{"compound": "trigonal BaSrZn₂Ge₂", "space_group": "P3̄m1", "method": "PBEsol", "remark": "doubtful", "ω_p ∥ c [eV]": 1.029, "ρλ along the c-axis [10⁻¹⁶ Ω m²]": 147.2}
{"compound": "rhombohedral Cd₂InN", "space_group": "R3̄m", "system": "on the lattice of Mg2InN", "method": "PBEsol", "remark": "doubtful", "ω_p ∥ c [eV]": 3.676, "ρλ along the c-axis [10⁻¹⁶ Ω m²]": 25.07}
{"compound": "tetragonal TiAu₂Zn", "space_group": "P4/mmm", "system": "on the lattice of ScAu2Zn", "method": "PBEsol", "remark": "doubtful", "ω_p ∥ c [eV]": 4.918}
{"compound": "WPtCu", "space_group": "I4mm", "method": "r2SCAN", "remark": "doubtful", "ω_p ∥ c [eV]": 4.103}
{"compound": "tetragonal Ta₂CuAl", "space_group": "I4/mmm", "method": "SOGGA", "remark": "doubtful", "ω_p ∥ c [eV]": 3.023}
{"compound": "hexagonal La₂Cu₂I", "space_group": "P6̄m2", "system": "on the lattice of La2Ni2I", "method": "r2SCAN", "remark": "doubtful: two programs disagree under PBEsol", "ω_p ∥ c [eV]": 1.212, "ρλ along the c-axis [10⁻¹⁶ Ω m²]": 79.64}
{"compound": "hexagonal Ba₂Ga₃Si", "space_group": "P6̄m2", "method": "PBEsol", "remark": "doubtful", "ω_p ∥ c [eV]": 1.218, "ρλ along the c-axis [10⁻¹⁶ Ω m²]": 132.6}
{"compound": "WPtAu", "space_group": "I4mm", "system": "on the lattice of WPtNi", "method": "r2SCAN", "remark": "doubtful", "ω_p ∥ c [eV]": 5.522}
{"compound": "SrGa2H2", "space_group": "P-3m1", "method": "PBEsol", "remark": "doubtful", "ω_p ∥ c [eV]": 1.556, "ρλ along the c-axis [10⁻¹⁶ Ω m²]": 114.5}
{"compound": "tetragonal MoRu", "space_group": "P4/nmm", "method": "r2SCAN", "remark": "doubtful", "ω_p ∥ c [eV]": 3.909, "ρλ along the c-axis [10⁻¹⁶ Ω m²]": 13.67}
{"compound": "SrIrZnGa", "space_group": "R3m", "method": "PBEsol", "remark": "doubtful", "ω_p ∥ c [eV]": 1.988, "ρλ along the c-axis [10⁻¹⁶ Ω m²]": 43.31}
{"compound": "rhombohedral BaPdNiSi", "space_group": "R3m", "system": "on the lattice of BaPdNiGa", "method": "PBEsol", "remark": "doubtful", "ω_p ∥ c [eV]": 1.761}